When Mg2Zn3O5 (R3m) is calculated with MACE-MPA-0 (machine-learned potential), the bulk modulus B0 is 124 GPa. We ran r²SCAN on Si4GeC3 (P-43m) (remark: doubtful) and found that its density of states within about 0.4 eV of the Fermi energy is 0.089 states/eV per atom. When the (100) surface of Na2MgCl4 (Pbam) (6.9 Å film) is calculated with PBEsol+D3, the ionization potential is 6.7 eV. When the (100) surface of WNbSi4 (C2/m) (4.0 Å thick film) is calculated with LDA, the density of states within about 0.2 eV of the Fermi energy is 0.886 states/eV per atom. We ran PET-MAD-S 1.6+D3(BJ) (machine-learned potential) on In2O2ClBr (Pmm2) and found that its volume is 20 Å3/atom. We ran r²SCAN on the (100) surface of orthorhombic HfSrO3 (Pnma) (5.8 Å thick film) and found that its CBM depth below vacuum is 1.4 eV. When the (001) surface of CuCo2 (P2/m) (12.1 Å thick film) is calculated with PBE, the net magnetization is 1.1 μ_B/atom. When the (010) surface of WTiSi2 (P-6m2) (7.4 Å film) is calculated with BLYP, the density of states within about 0.2 eV of the Fermi energy is 0.838 states/eV per atom.